Computed values

alpha-carbon monoxide
functional: r2SCAN+rVV10
volume: 18.9 Å³ per atom

cubic YMnNi4 (F-43m)
functional: PBEsol
volume: 13.3 Å³ per atom